Calculated properties

Sr3B2S6 (space group C2/c); DFT-r2SCAN; ΔE(VB1–VB2): 0.04 eV
K2BaTa2O7 (space group I4/mmm); DFT-r2SCAN; ΔE(VB1–VB2): 0.00 eV
ordered Ga1.5Al0.5O3 (space group R-3); DFT-r2SCAN; ΔE(VB1–VB2): 0.02 eV
Fr2LiYBr6 (space group Fm-3m); r²SCAN+rVV10; ΔE(VB1–VB2): 0.00 eV
K5SnAs3 (space group P21/c); r²SCAN+rVV10; ΔE(VB1–VB2): 0.00 eV
aluminum phosphite (space group P63/m); DFT-r2SCAN; ΔE(VB1–VB2): 0.00 eV
Cs2Rb3AgCl6 (space group C2/m); r²SCAN+rVV10; ΔE(VB1–VB2): 0.63 eV
wolframite indium tantalate; DFT-r2SCAN; ΔE(VB1–VB2): 0.03 eV
RbRhS2 (space group R-3m); DFT-r2SCAN; ΔE(VB1–VB2): 0.46 eV
BaBeP2O7 (space group P-1); DFT-r2SCAN; ΔE(VB1–VB2): 0.20 eV
Rb2HfI5Br (space group I4mm); r²SCAN+rVV10; ΔE(VB1–VB2): 0.00 eV
Pb4MgSe5 (space group R-3m); r²SCAN+rVV10; ΔE(VB1–VB2): 0.79 eV